According to PBEsol on r2SCAN geometries, Li in solid solution in trimolybdenum silicide [Pm-3n, cubic] (rich limits set by the pure elements or spontaneous vacancies, ignoring other compounds) (remark: the same calculation in r2SCAN missed its lab check) has an equilibrium Ea for Mo-vacancy-assisted diffusion from the ground-state site, Mo-rich of 5.06 eV and an activation energy for Mo-vacancy-mediated diffusion at equilibrium under Si-rich conditions, referenced to the most stable site of 4.06 eV.
At the r2SCAN level, dissolved Bi in Mo2C [Pbcn] (rich limits set by the pure elements or spontaneous vacancies, ignoring other compounds) (remark: this method missed its lab check; this route is in doubt) shows an equilibrium Ea for Mo-vacancy-assisted diffusion from the ground-state site, Mo-rich of 4.47 eV and an activation energy for Mo-vacancy-mediated diffusion at equilibrium under C-rich conditions, referenced to the most stable site of 4.22 eV.